crystal & space group & functional & bulk modulus B$_{0}$ [GPa] \\
\hline
MnIr$_{5}$Al$_{4}$ & P4/mmm, #123 & r2SCAN & 243 \\